DFT results

Compound; Symmetry; Case; Functional; Result; experiment
cubic perovskite SrTiO₃; -; fixed BaTiO₃ cell; GW (G0W0@PBE); calculated band gap 3.08 eV; unstrained SrTiO3 (cubic perovskite, Pm-3m): band gap = 3.2 eV
SrPbTi2O6; I-42m; +1.5% biaxial strain in the (110) plane; DFT (PBE); strain normal to the (110) plane -1.085 %; -